First-principles data

formula	symmetry	system	functional	remark	E_f [eV atom⁻¹]
Cr4N	P-43m	-	PET-OMat-S (machine-learned potential)	-	0.29
ordered Ga0.2Al0.8As	Imm2	-	SCAN	doubtful: it includes the strain energy of another functional's geometry	-0.56
YK2Te2F	Cmmm	-	MS2	doubtful: it includes the strain energy of another functional's geometry	-1.72
VHfO4	I-4m2	spins ferromagnetic	RPBE	doubtful: it includes the strain energy of another functional's geometry	-2.69